Computed values

## Al2SSe2 (Cc), -1% biaxial strain in the (010) plane
r2SCAN results
lowest optical phonon frequency at Γ (imaginary shown as negative): 74.83 cm-1
one-third of the trace of the high-frequency dielectric tensor: 5.035
long-wavelength refractive index n∞ averaged over polarisation directions: 2.244

## MgO₃Sb (#148)
PBEsol results
lowest optical phonon frequency at Γ (imaginary shown as negative): 121.0 cm-1
one-third of the trace of the high-frequency dielectric tensor: 5.368
long-wavelength refractive index n∞ averaged over polarisation directions: 2.317
ne − no: -0.084